Calculated properties

the aqueous cleavage of the Si-O bond of Si(OSiH3)F2-OSiH3 (a cluster model of SiO2) by H3PO4, 2 further explicit waters, etchant at 1 mol/L, associative path by PBE0-D3(BJ)/SMD//B3LYP-D4 (remark: this method missed its lab check; the change with temperature is unreliable) -> base-10 logarithm of the per-bond Eyring rate in s⁻¹ at 80 °C and an etchant concentration of 1 mol L⁻¹ 1.9, base-10 logarithm of the per-bond Eyring rate in s⁻¹ at 160 °C and an etchant concentration of 1 mol L⁻¹ 2.2
breaking of the Si–O bond in the SiO₂ model compound Si(OSiH₃)(OH)F-OSiH₃ by the HO₂⁻ ion (its O–O bond remaining unbroken) under aqueous conditions, explicit solvation by 3 further H2O, 1 mol dm⁻³ etchant, by an associative mechanism by LC-ωPBE-D3(BJ)/SMD//B3LYP-D4 (remark: this method missed its lab check; the change with temperature is unreliable) -> base-10 logarithm of the per-bond Eyring rate in s⁻¹ at 80 °C and an etchant concentration of 1 mol L⁻¹ 2.2